DFT results

With linear response in r2SCAN, we obtain for Cs4Au7Sn2 (space group R-3m, no. 166) an electron-phonon mass enhancement parameter λ of 0.47.